Calculated properties

tetragonal HoNiIn₅ [P4/mmm], (001) facet, without spin polarization
functional: r²SCAN+rVV10
work function φ: 4.24 eV